Computed values

| compound | system | theory | remark | on-site force constant of Pt (softest direction) [eV/Å²] | on-site force constant of Pt (intermediate direction) [eV/Å²] | on-site force constant of Pt (stiffest direction) [eV/Å²] |
|---|---|---|---|---|---|---|
| 3C-carborundum | platinum at the silicon position (Pt_{Si}), net charge: +1, unpaired electrons: 1 | r2SCAN | rough, as its electronic state depends on the k-points; sensitive to a small gap between the defect's levels | 14.2 | 19.9 | 19.9 |